Computed values

| compound | case | theory | remark | result |
|---|---|---|---|---|
| 4-layer WSe$_2$ slab with stacking order AbA-CaC-AbA-BcB | sites lettered from the bottom, anions in capitals | rev-vdW-DF2 | not checked against measurements | valence band maximum with respect to the top-surface vacuum level -5.166 eV; E$_{CBM}$ − E$_{vac}$ (top side) -4.072 eV |
| a parallel bilayer of WS2 in AbA BcB stacking | at +2% biaxial strain, sites lettered from the bottom, anions in capitals | r2SCAN+rVV10 | not checked against measurements | Γ-point valence band edge referenced to the upper vacuum level -5.428 eV; proportion of the valence-band-edge state localised in layer 1 from the bottom 46 %; proportion of the valence-band-edge state localised in layer 2 from the bottom 54 %; CBM energy at the K point referenced to the top-surface vacuum level -4.412 eV; wavefunction weight on layer 1 from the bottom at the conduction band edge E$_c$ 100 %; wavefunction weight on layer 2 from the bottom at the conduction band edge E$_c$ 0.00 % |
| 2L α-In$_2$Se$_3$ (AbBcA/BaCcB, tetrahedral sides outward) | under a vertical pressure of 0.5 GPa, sites lettered from the bottom, anions in capitals | LDA | not checked against measurements; a layer's own planes slip at some shifts, so it may keep its form only by symmetry | valence band maximum with respect to the top-surface vacuum level -5.050 eV; E$_{CBM}$ − E$_{vac}$ (top side) -4.620 eV |
| a parallel bilayer of BN in Ab Bc stacking | at -2% biaxial strain, sites lettered from the bottom, anions in capitals | r2SCAN+rVV10 | not checked against measurements | VBM energy at K with the top-side vacuum level set to zero -5.894 eV; proportion of the valence-band-edge state localised in layer 1 from the bottom 100 %; proportion of the valence-band-edge state localised in layer 2 from the bottom 0.00 % |
| 4-layer stack of InSe in AbbA CaaC AccA CbbC stacking | sites lettered from the bottom, anions in capitals | HSE06 on r2SCAN+rVV10 geometries | not checked against measurements | valence band edge vs. the vacuum level above the top surface (at 0.11 of the way along Γ→K) -5.936 eV; proportion of the valence-band-edge state localised in layer 1 from the bottom 15 %; proportion of the valence-band-edge state localised in layer 2 from the bottom 35 %; proportion of the valence-band-edge state localised in layer 3 from the bottom 35 %; proportion of the valence-band-edge state localised in layer 4 from the bottom 15 %; conduction band minimum at Γ relative to the top vacuum level -4.416 eV |
| 3-layer stack of MoSi2N4 in AbBcBbA BcCaCcB AbBcBbA stacking | sites lettered from the bottom, anions in capitals | HSE06 on r2SCAN+rVV10 geometries | not checked against measurements | Γ-point valence band edge referenced to the upper vacuum level -5.853 eV; proportion of the valence-band-edge state localised in layer 1 from the bottom 42 %; proportion of the valence-band-edge state localised in layer 2 from the bottom 16 %; proportion of the valence-band-edge state localised in layer 3 from the bottom 42 %; CBM energy at the K point referenced to the top-surface vacuum level -3.619 eV; wavefunction weight on layer 1 from the bottom at the conduction band edge E$_c$ 0.00 % |
| a 3-layer stack of MoSe2 in AbA BaB AbA stacking | sites lettered from the bottom, anions in capitals | rev-vdW-DF2 with spin-orbit coupling | not checked against measurements | Γ-point valence band edge referenced to the upper vacuum level -5.266 eV; proportion of the valence-band-edge state localised in layer 1 from the bottom 20 %; proportion of the valence-band-edge state localised in layer 2 from the bottom 60 %; proportion of the valence-band-edge state localised in layer 3 from the bottom 20 %; E$_C$ − E$_{vac}$,top at 0.56 of the Γ→K path -4.279 eV; wavefunction weight on layer 1 from the bottom at the conduction band edge E$_c$ 24 % |
| 1L-WSe$_2$ on 2L-MoSe$_2$ (AbA CaC AcA from the bottom) | sites lettered from the bottom, anions in capitals, strained to a common lattice | rev-vdW-DF2 with spin-orbit coupling | not checked against measurements | VBM energy at K with the top-side vacuum level set to zero -5.092 eV; proportion of the valence-band-edge state localised in layer 1 from the bottom 0.00 %; proportion of the valence-band-edge state localised in layer 2 from the bottom 2 %; proportion of the valence-band-edge state localised in layer 3 from the bottom 98 %; E$_C$ − E$_{vac}$,top at 0.56 of the Γ→K path -4.170 eV; wavefunction weight on layer 1 from the bottom at the conduction band edge E$_c$ 25 % |
| a 5-layer stack of MoS2 in AbA CaC AcA CaC AbA stacking | sites lettered from the bottom, anions in capitals | rev-vdW-DF2 with spin-orbit coupling | not checked against measurements | Γ-point valence band edge referenced to the upper vacuum level -5.595 eV; proportion of the valence-band-edge state localised in layer 1 from the bottom 8 %; proportion of the valence-band-edge state localised in layer 2 from the bottom 26 %; proportion of the valence-band-edge state localised in layer 3 from the bottom 32 %; proportion of the valence-band-edge state localised in layer 4 from the bottom 26 %; proportion of the valence-band-edge state localised in layer 5 from the bottom 8 % |
| bilayer of WSSe (S-W-Se from the bottom) in AbA CaC stacking | sites lettered from the bottom, anions in capitals | rev-vdW-DF2 | not checked against measurements | valence band maximum with respect to the top-surface vacuum level -4.540 eV; E$_{CBM}$ − E$_{vac}$ (top side) -3.545 eV |
| an NbOI2-type monolayer of NbOBr2 | relaxed from a polar start | LDA | not checked against measurements; it has no polar well | valence band maximum with respect to the top-surface vacuum level -5.858 eV; E$_{CBM}$ − E$_{vac}$ (top side) -5.179 eV |
| bilayer of MoSSe (S-Mo-Se from the bottom) on MoSSe (Se-Mo-S from the bottom) in AbA BaB stacking | sites lettered from the bottom, anions in capitals | LDA | not checked against measurements | valence band maximum with respect to the top-surface vacuum level -4.813 eV; E$_{CBM}$ − E$_{vac}$ (top side) -3.967 eV |
| single layer of Ga$_2$S$_3$ adopting an α-In$_2$Se$_3$-type lattice | relaxed from a polar start, fourfold metal below and sixfold above | PBEsol with spin-orbit coupling | not checked against measurements | VBM with respect to the top-side vacuum level (at 0.31 of the way from Γ to M) -6.782 eV; conduction band minimum at Γ relative to the top vacuum level -5.032 eV |
| single layer of Ga$_2$Se$_3$ adopting an α-In$_2$Se$_3$-type lattice | at +1% biaxial strain, relaxed from a polar start, fourfold metal below and sixfold above | PBEsol with spin-orbit coupling | not checked against measurements | VBM with respect to the top-side vacuum level (at 0.33 of the way from Γ to M) -6.079 eV; conduction band minimum at Γ relative to the top vacuum level -5.138 eV |
| 3-layer stack of GaSe in AbbA CaaC AccA stacking | sites lettered from the bottom, anions in capitals | LDA | not checked against measurements | valence band maximum with respect to the top-surface vacuum level -5.427 eV; E$_{CBM}$ − E$_{vac}$ (top side) -4.086 eV |
| monolayer GeSe in the SnS structure | at +1% biaxial strain, relaxed from a polar start | HSE06 on r2SCAN+rVV10 geometries | not checked against measurements | valence band maximum relative to the vacuum above (at 0.76 of the way from Γ to X) -5.236 eV; E$_C$ − E$_{vac}$,top at 0.76 of the Γ→Y path -3.185 eV |
| 1L-SnS (SnS-type) | at +2% strain along the zigzag axis with the other axis held, relaxed from a polar start | HSE06 on r2SCAN+rVV10 geometries | not checked against measurements | Γ-point valence band edge referenced to the upper vacuum level -5.168 eV; E$_C$ − E$_{vac}$,top at 0.80 of the Γ→Y path -2.839 eV |
| two-layer HfS$_2$ with antiparallel alignment and atomic planes ordered AbC AcB from bottom to top | under a vertical pressure of 4 GPa, sites lettered from the bottom, anions in capitals | rev-vdW-DF2 | not checked against measurements | valence band maximum with respect to the top-surface vacuum level -6.458 eV; E$_{CBM}$ − E$_{vac}$ (top side) -5.340 eV |
| bilayer H-MoTe$_2$ with 3R-type AbA BcB stacking | under a vertical pressure of 0.5 GPa, sites lettered from the bottom, anions in capitals | r2SCAN+rVV10 | not checked against measurements | Γ-point valence band edge referenced to the upper vacuum level -5.058 eV; proportion of the valence-band-edge state localised in layer 1 from the bottom 47 %; proportion of the valence-band-edge state localised in layer 2 from the bottom 53 %; CBM energy at the K point referenced to the top-surface vacuum level -3.956 eV; wavefunction weight on layer 1 from the bottom at the conduction band edge E$_c$ 100 %; wavefunction weight on layer 2 from the bottom at the conduction band edge E$_c$ 0.00 % |
| monolayer MoS2 on a polar monolayer of CuInP2S6 | 2×2 on 1×1 cells, the polar layer strained to fit, the polar layer's dipole away from MoS2, which lies on its side without the Cu | rev-vdW-DF2 with spin-orbit coupling | not checked against measurements | valence band maximum relative to the vacuum above (at K in the supercell's folded zone) -6.094 eV; proportion of the valence-band-edge state localised in layer 1 from the bottom 0.00 %; proportion of the valence-band-edge state localised in layer 2 from the bottom 100 %; CBM at Γ of the folded supercell Brillouin zone, referenced to the top vacuum level -5.307 eV; wavefunction weight on layer 1 from the bottom at the conduction band edge E$_c$ 95 %; wavefunction weight on layer 2 from the bottom at the conduction band edge E$_c$ 5 % |
| stack of α-In2Se3-type In2S3 (fourfold side down), α-In2Se3-type In2S3 (fourfold side up) and α-In2Se3-type In2S3 (fourfold side up) (bottom to top) in AbBcA BaCcB CbAaC stacking | sites lettered from the bottom, anions in capitals | LDA | not checked against measurements; rough, as the gap is nearly or fully closed | valence band maximum with respect to the top-surface vacuum level -4.324 eV; E$_{CBM}$ − E$_{vac}$ (top side) -4.477 eV |
| vertical heterostructure of one MoS$_2$ monolayer on one polar α-In$_2$Se$_3$-type Al$_2$Se$_3$ monolayer | 2×2 on √3×√3 cells, rotated by 30°, the polar layer strained to fit, the polar layer's dipole towards MoS2, which lies on its fourfold side | HSE06 on r2SCAN+rVV10 geometries | not checked against measurements | valence band maximum relative to the vacuum above (at 0.29 of the way from Γ to K in the supercell's folded zone) -4.938 eV; proportion of the valence-band-edge state localised in layer 1 from the bottom 100 %; proportion of the valence-band-edge state localised in layer 2 from the bottom 0.00 %; conduction band minimum relative to the vacuum above (at K in the supercell's folded zone) -4.211 eV; wavefunction weight on layer 1 from the bottom at the conduction band edge E$_c$ 0.00 %; wavefunction weight on layer 2 from the bottom at the conduction band edge E$_c$ 100 % |
| 1L WSSe (Se-W-S, Se side down) on 1L MoSe$_2$ in the AbA CbC configuration | sites lettered from the bottom, anions in capitals, strained to a common lattice | optB86b-vdW | not checked against measurements | valence band maximum with respect to the top-surface vacuum level -5.885 eV; E$_{CBM}$ − E$_{vac}$ (top side) -4.658 eV |